DFT results

Calculations on PtNaKH₆ [#216] with r2SCAN yield a net magnetization of 0.00 μB/atom.

Calculations on LiScF4 [I41/a] with r2SCAN yield a net magnetization of 0.00 μB/atom.

With r²SCAN+rVV10, we obtain for ZrHf₃CsN₅ [#186] a net magnetization of 0.00 μB/atom.

With r2SCAN, we obtain for Rb2U2O7 [P21/c] a net magnetization of 0.00 μB/atom.

Calculations on ZrHfSb₂ [#4] with r2SCAN yield a net magnetization of 0.00 μB/atom.

Calculations on BiBr3 [C2/m] with HSE06+D3 yield a net magnetization of 0.00 μB/atom.

With r2SCAN, we obtain for Hf₂PdS₆ [#164] a net magnetization of 0.00 μB/atom.

With r2SCAN, we obtain for Ta₂N₃F [#12] a net magnetization of 0.00 μB/atom.

With PBE, we obtain for Ni₄CaCsAs₄ [#123] a net magnetization of 0.00 μB/atom.

Calculations on α-germanium with r²SCAN+rVV10 yield a net magnetization of 0.00 μB/atom.

With r2SCAN, we obtain for Pd₄Te [#63] a net magnetization of 0.00 μB/atom.

With r²SCAN+rVV10, we obtain for Sc₂CCl₂ [#166] a net magnetization of 0.00 μB/atom.

Calculations on B2 GaIr with PBE yield a net magnetization of 0.00 μB/atom.

With r²SCAN+rVV10, we obtain for Cs2NaAlCl6 [Fm-3m] a net magnetization of 0.00 μB/atom.

With r2SCAN, we obtain for RuLaSi₃ [#107] a net magnetization of 0.00 μB/atom.

With r2SCAN, we obtain for scandium niobate (ScNbO₄) [#2] a net magnetization of 0.00 μB/atom.

Calculations on CdRh₂Ge [#123] with r2SCAN yield a net magnetization of 0.00 μB/atom.

With r2SCAN, we obtain for BaAg2S2 [P-3m1] a net magnetization of 0.00 μB/atom.

Calculations on Ce2PON [P3m1] with r2SCAN yield a net magnetization of 0.00 μB/atom.

With r2SCAN, we obtain for Ta2RuPdSn2 [P-4m2] a net magnetization of 0.00 μB/atom.

With r2SCAN, we obtain for lead dioxide (PbO₂) [#62] a net magnetization of 0.00 μB/atom.

With r²SCAN+rVV10, we obtain for SnAl₅SrCs [#129] a net magnetization of 0.00 μB/atom.

With r2SCAN, we obtain for titanium(IV) nitride (Ti₃N₄) [#15] a net magnetization of 0.00 μB/atom.

With r2SCAN, we obtain for NbFeRa₂O₆ [#166] a net magnetization of 0.00 μB/atom.

With r2SCAN, we obtain for Mn3GaC [Pm-3m] a net magnetization of 0.00 μB/atom. When Mn3GaC (Pm-3m) is measured, the saturation moment per atom is 0.852 μB (cubic perovskite, ferromagnetic cubic phase).

Calculations on Ca₄SrO₅ [#166] with r2SCAN yield a net magnetization of 0.00 μB/atom.

Calculations on BiRa₃BO₃ [#160] with r²SCAN+rVV10 yield a net magnetization of 0.00 μB/atom.

With r²SCAN+rVV10, we obtain for cadmium orthogermanate (Cd₂GeO₄) [#33] a net magnetization of 0.00 μB/atom.

Calculations on Cu₆La₂Ba [#191] with r2SCAN yield a net magnetization of 0.00 μB/atom.

With HSE06, we obtain for KCuH2 [I-42d] a net magnetization of 0.00 μB/atom.

Calculations on Al₂CuPt₄Co [#38] with r2SCAN yield a net magnetization of 0.29 μB/atom.

With r2SCAN, we obtain for sodium orthovanadate (Na₃VO₄) [#217] a net magnetization of 0.00 μB/atom.